DFT results

crystal, symmetry, case, method, result
CSe2, Pnma, -, HSE06+D3, computed smallest direct gap 3.425 eV; hole effective mass (harmonic mean over directions) 1.559 m₀
Be2Cd3SSe4, I-4m2, (001) in-plane biaxial strain of -3%, evGW0@r2SCAN, computed smallest direct gap 2.003 eV
La2BiScSe6, Fm-3m, under an applied pressure of 1 GPa, PBEsol, computed smallest direct gap 0.928 eV
LiLuNiSi, F-43m, -, PBEsol, computed smallest direct gap 1.085 eV